[r2SCAN ΔSCF on r2SCAN+rVV10 geometries] bare Al(111), surface Al atom (bonded to 9 Al, and to Ru of the adsorbate; 0.1 Å above the adsorbate-free surface's top heavy atom) beside the adsorbed product of the step RuCp2 → Ru(C5H5)* + C5H5*, coverage 0.91 per nm² (remark: its lab check passed, but had no case like this; the product may have lower forms): core-level Al 2p3/2 binding energy (from the Fermi level, calibrated to one measured line) = 72.73 eV, core-level Al 2p3/2 binding-energy shift (relative to the substrate's own line) = 0.08 eV, initial-state part of the Al 2p3/2 shift (relative to the substrate's own line) = 0.03 eV, final-state (screening) part of the Al 2p3/2 shift (relative to the substrate's own line) = 0.05 eV
[PBEsol on r2SCAN geometries] HfB2 (hafnium diboride) (P6/mmm), tin impurity atoms dissolved, chemical potentials bounded by the elemental phases or spontaneous vacancy formation, competing compounds not considered (remark: not checked against measurements; may not be converged with the cell's size; this route is in doubt): equilibrium activation energy of diffusion as an interstitial, from its most stable site (Hf-rich) = 10.77 eV, equilibrium activation energy of diffusion as an interstitial, from its most stable site (B-rich) = 13.25 eV
[rev-vdW-DF2] HCO adsorbed on Ir(111) already carrying 7.8 CO adsorbates per square nanometre, surface cell area 1.03 nm² (remark: the layer rearranges into a higher form than its reference, and a lower one may exist): shortest bond from adsorbate C to surface Ir = 1.96 Å, shortest bond from adsorbate O to surface Ir = 2.18 Å, C-H bond length within the adsorbate = 1.11 Å, C-O bond length within the adsorbate = 1.26 Å
[DD-r2SCAN] baddeleyite-type hafnium oxide, N substitutional on O complexed with a N substitutional on O (N_O–N_O), first O site 3-coordinate by Hf, mean 2.08 Å, second O site 3-coordinate by Hf, mean 2.08 Å, spin-only moments 2 μB (charge +2) and 1 μB (charge +1) (remark: the spin is unsure; such values missed their lab check): vertical emission energy if radiative (electron capture at charge +2) = 2.29 eV, vertical photoionization energy (electron release from charge +1) = 4.91 eV